Calculated properties

1. amorphous InGaZnO4 of low density (4.75 g/cm³), O atom (bonded to 2 In and 2 Zn; 3.95 Å from the defect) at an O vacancy (charge 0; the missing O was bonded to 2 Ga and 1 Zn; nearest metals Ga at 2.1 Å, Ga at 2.4 Å, Zn at 2.6 Å, In at 3.6 Å and In at 3.6 Å): HSE06 on r2SCAN geometries (remark: such values missed their lab check; a learned potential made the glass) ¹⁷O quadrupole coupling constant (C_Q) 2.16 MHz